DFT results

YPt2Si (space group Pnma) / DFT-r2SCAN / modulus of rigidity (G): 54.5 GPa / modulus of elasticity: 147 GPa / negative ratio of transverse to axial strain: 0.34 / mass density: 12.1 g/cm^3 / modulus of hydrostatic compression: 152 GPa / AU: 1.0
C16H18O6 (space group P-1) / r2SCAN+rVV10 / modulus of rigidity (G): 5.1 GPa / modulus of elasticity: 13.7 GPa / negative ratio of transverse to axial strain: 0.33 / mass density: 1.48 g/cm^3 / modulus of hydrostatic compression: 12.4 GPa / AU: 9.0